Simulation summary

Q: What does HSE06-D3(BJ)//r2SCAN+rVV10 with a CCSD(T) cluster correction give for the etch step (*Si)SiCl3 + H2O(g) → *SiH + SiCl3(OH)(g) (H2O breaking the last Si-Si back bond; once the site has reacted with 2 Cl2) on (100) silicon with a 2×1 dimer reconstruction and every dimer atom singly Cl-terminated (in-plane cell area of 1.18 nm²) (remark: not checked against measurements; includes the strain of a crowded layer; may include the relief of strain in an etched pit)?
A: The energy of reaction for infinitely separated reactants and products is -3.06 eV, the energy of reaction from infinitely separated reactants to surface-bound products prior to desorption is -3.51 eV and the desorption energy of the gas-phase product is 0.46 eV.

Task: estimate the ωB97M-V//r2SCAN+rVV10 result for the reaction O-H* + O-AlEt2* → (O)2AlEt* + C2H6 (later ligand exchange; following O-H* + AlEt3 → O-AlEt2* + C2H6; the grafted Al is bonded to one O and one OH of the surface) on amorphous Ta2O5 with 4.7 OH per nm² (1.27 nm² cell) (remark: not checked against measurements; one patch of a glass that a learned potential made).
Answer: overall reaction energy, products separated -0.27 eV, reaction energy to separated products at the most favourable site found -0.74 eV, ΔE_rxn (adsorbed products, before desorption) -0.61 eV and desorption energy of the gaseous product 0.34 eV

Task: estimate the HSE06-D3(BJ)//r2SCAN+rVV10 result for the ligand transfer F* + Ga(NMe2)3 → NMe2* + GaF(NMe2)2, which hands NMe2 to a top Si atom (originally bonded to 3 O and 1 F) on amorphous SiO2 with 4.1 F per nm² (1.45 nm² cell) (remark: not checked against measurements; one patch of a glass that a learned potential made; other bonds change too; the surface is metastable, as it has a lower form).
Answer: reaction energy at infinite separation of both reactants and products -0.04 eV, energy change from the separated reactants to the products as adsorbed, desorption not included -0.97 eV and product desorption energy 0.92 eV

Q: What does r2SCAN+rVV10//rev-vdW-DF2 give for the reaction of Ir(acac)3* with O* on Ir(100) to give Ir(CH₃C(O)CHC(CH₂)O)(acac)2* and OH* (acac: acetylacetonate) (remark: this method puts whole depositions too far uphill)?
A: The reaction energy for separately adsorbed reactants and products is -2.07 eV.